Calculated properties

Task: estimate the SCAN+rVV10 result for As1 Sc5 Te4 (Immm).
Answer: ΔEf -1.30 eV atom⁻¹

Task: estimate the PET-OMat-S (machine-learned potential) result for Ge5 S6 Sn1 (P2/m).
Answer: ΔEf -0.23 eV atom⁻¹

Q: What does MACE-MPA-0 (machine-learned potential) give for As4 Cd2 Ge1 Sn1 (Ama2)?
A: The ΔEf is -0.07 eV atom⁻¹.

Q: What does DFT-LDA give for Hf2CoAl3 (Cmmm)?
A: The ΔEf is -0.36 eV atom⁻¹.

Task: estimate the PET-OMat-S (machine-learned potential) result for Ba1 Cd1 Ir1 Zn6 (P3m1).
Answer: ΔEf -0.04 eV atom⁻¹

Q: What does DFT (PBEsol) give for La1 Pd2 Zr2 (I4/mmm)?
A: The ΔEf is -0.46 eV atom⁻¹.

Q: What does SOGGA give for As3 Ga4 In1 Sb2 (R3m) (remark: doubtful: it includes the strain energy of another functional's geometry)?
A: The ΔEf is -0.14 eV atom⁻¹.

Task: estimate the HSE06 hybrid DFT result for C3 Nb2 Zr2 (C2/m).
Answer: ΔEf -0.89 eV atom⁻¹

Q: What does DFT (PBEsol) give for Mg3Pt2Ga4 (C2/m)?
A: The ΔEf is -0.55 eV atom⁻¹.

Task: estimate the r2SCAN meta-GGA result for Ag1 Ca1 Cl6 (R-3m).
Answer: ΔEf -1.09 eV atom⁻¹

Q: What does vdW-DF2 give for Al4 Co1 Ni1 Ru2 (I-4m2)?
A: The ΔEf is -0.67 eV atom⁻¹.

Task: estimate the DFT (PBEsol) result for Sb4 Se3 (R-3m) (remark: doubtful: it relaxed to a cell whose proportions differ from the given one's by over 8%).
Answer: ΔEf -0.18 eV atom⁻¹

Q: What does DFT-LDA give for Al2 Ni1 Sr1 (Cmcm) (remark: doubtful: it includes the strain energy of another functional's geometry)?
A: The ΔEf is -0.44 eV atom⁻¹.

Task: estimate the DFT-LDA result for Ga2 N8 Sc3 Y3 (R3m) (remark: doubtful: it includes the strain energy of another functional's geometry).
Answer: ΔEf -1.72 eV atom⁻¹

Q: What does DFT-LDA give for As1 Cs1 K2 O4 (I-42m) (remark: doubtful: it includes the strain energy of another functional's geometry)?
A: The ΔEf is -1.90 eV atom⁻¹.

Task: estimate the r2SCAN meta-GGA result for GaIn5As3Sb3 (Pmm2).
Answer: ΔEf -0.30 eV atom⁻¹